The band of the Si-H stretch of SiH bonded to three Si (3 modes per cell) at the reacting site before the step Cl* + H* → HCl(g) (at two bonded surface atoms (Si-Cl and Si-H)) on H/Si(110) (H-capped everywhere but the reacting site) (1.3 nm² cell) was studied in PBEsol (remark: not checked against measurements), where its IR intensity per cell with the field normal to the surface equals 16 km/mol.